{"compound": "pyrite-type PtBi2", "system": "(001) face, 6.8 Å thin film", "method": "PET-OMat-S (machine-learned potential)", "surface energy [J/m^2]": 0.46}
{"compound": "TaC", "space_group": "#186", "system": "Ga substituting for Ta (site 2 of 2), 1/16 substitution", "method": "LAK", "electronic DOS in a window of about ±0.4 eV centered on the Fermi energy [states/eV per atom]": 0.366}